Computed values

| Crystal | Case | Functional | Remark | Result |
|---|---|---|---|---|
| Si0.5Ge0.5(100)-(2×1) with its dimer atoms each bearing one Cl | etch step (*Si)SiCl3 + H(g) → *Si• + SiHCl3(g) (H• breaking the last Si-Si back bond; once the site has reacted with 2 Cl2), initial bond lengths of one Si at the site: Si–Cl 2.05, 2.06 and 2.06 Å, Si–Si 2.46 Å, 1.22 nm² surface cell | HSE06-D3(BJ)//r²SCAN+rVV10 with a CCSD(T) cluster correction | this method missed its lab check on barriers; includes the strain of a crowded layer; one random arrangement of the alloy; semilocal DFT tends to lower or remove radicals' barriers; the saddle covers only part of the step | activation barrier (from the adsorbed state) 0.50 eV; transition-state energy (relative to the separated reactants) 0.49 eV |
| a-HfSiO4 | reaction Si-O + HCl → Si-Cl + H-O of one molecule with one Si-O bond, for the bond that gave the lowest TS in the search | PBE0-D3(BJ) on r²SCAN+rVV10 geometries | barely checked against measurements; a learned potential made the glass; probably about 0.2 eV too low, to judge by coupled cluster on molecules; the search is unsure in glasses with a metal; the molecule may have easier ways to react; the attacked bond doesn't fully break; includes the molecule's move from another atom, where it may react more easily | activation barrier (from the molecule's lowest state beside the bond) 0.90 eV |
| InF3(01-12) slab | ligand transfer F* + SiHCl(CH3)2 → H* + SiFCl(CH3)2, which hands H to a top In atom (originally bonded to 6 F), periodic surface cell, 1.17 nm² in area | rev-vdW-DF2//r²SCAN+rVV10 | r2SCAN+rVV10 missed its lab check on barriers; other bonds change too | activation barrier (from an intermediate) 0.32 eV; transition-state energy (relative to the separated reactants) -0.22 eV; reverse barrier (from the adsorbed products) 0.84 eV; overall barrier (largest rise from any state to a later one, desorption included) 0.74 eV |
| α-cristobalite SiO2(101) with 4.9 single silanols per nm² | reaction O-Si(NMe2)3* + H2O → O-Si(NMe2)2(OH)* + HNMe2 (co-reactant's ligand exchange; following O-H* + Si(NMe2)4 → O-Si(NMe2)3* + HNMe2; the grafted Si is bonded to one O of the surface), 1.63 nm² cell | r²SCAN+rVV10 | this method missed its lab check on barriers | activation barrier (from the adsorbed state) 1.12 eV; transition-state energy (relative to the separated reactants) 0.39 eV; reverse barrier (from the adsorbed products) 1.19 eV |
| Ge(100)-(2×1) surface with one OH and one H per dimer (all OH on the same side of the dimer row) | etch step (*Ge)2(*GeH)Ge(OH) + HF(g) + H2O(g) → (*Ge)(*GeH)GeF(OH) + *GeH + H2O(g) (HF breaking the Ge-Ge back bond, with H2O as the proton's relay), Ge centre, initial d(Ge–O) = 1.80 Å, d(Ge–Ge) = 2.44, 2.45, 2.52 Å, breaking the bond initially 2.44 Å long, 1.28 nm² cell | RPBE//r²SCAN+rVV10 | r2SCAN+rVV10 missed its lab check on barriers; a higher saddle may lie on the way | activation barrier (from the adsorbed state) 2.15 eV; transition-state energy (relative to the separated reactants) 1.38 eV; reverse barrier (from the adsorbed products) 1.17 eV |
| a-TiO2 | reaction Ti-O + HCl → Ti-Cl + H-O of one molecule with one Ti-O bond, for the bond that gave the lowest TS in the search | PBE0-D3(BJ) on r²SCAN+rVV10 geometries | barely checked against measurements; a learned potential made the glass; probably about 0.2 eV too low, to judge by coupled cluster on molecules; the search is unsure in glasses with a metal; the molecule may have easier ways to react; the attacked bond doesn't fully break | activation barrier (from the molecule's lowest state beside the bond) 0.05 eV |
| bare In0.5Ga0.5As(110) slab | etch step (*AsH)(*Cl)GaCl2 → the surface without it + GaCl3(g) (GaCl3 leaving; once the site has reacted with 3 HCl), simulation box with 1.46 nm² in-plane area | RPBE//r²SCAN+rVV10 | not checked against measurements; no saddle was found; the alloy is an ordered stand-in | activation barrier 0.51 eV |
| 4H-polytype SiC(0001) carrying one OH on every surface Si atom | reaction O-H* + InMe3 → O-InMe2* + CH4 (first ligand exchange), simulation box cross-sectional area: 0.98 nm2 | rev-vdW-DF2//r²SCAN+rVV10 | r2SCAN+rVV10 missed its lab check on barriers; on the hexagonally stacked one of this polytype's two terraces | activation barrier (from the adsorbed state) 0.56 eV; transition-state energy (relative to the separated reactants) 0.01 eV; reverse barrier (from the adsorbed products) 1.72 eV; overall barrier (largest rise from any state to a later one, desorption included) 0.56 eV |